DFT results

dissociation of adsorbed MoHCl4 into adsorbed MoCl4 and H on Mo(110) by rev-vdW-DF2 (remark: the saddle is mainly another motion than the bond's breaking) => d(Mo–H) at the transition state for the bond being cleaved 1.76 Å, TS imaginary mode frequency with a frozen slab (absolute value) 196 1/cm, q_ads(TS), net Bader charge -1.55 e, zero-point energy contribution to the forward activation barrier 0.00 eV
reaction MoH2Cp2* + H* → MoHCp2* + H2* on Si-terminated hexagonal MoSi2(10-11) by rev-vdW-DF2 => d(Mo–H) at the transition state for the bond being cleaved 2.19 Å, dTS(H–H) of the forming bond 0.90 Å, TS imaginary mode frequency with a frozen slab (absolute value) 264 1/cm, q_ads(TS), net Bader charge 0.28 e, zero-point energy contribution to the forward activation barrier -0.01 eV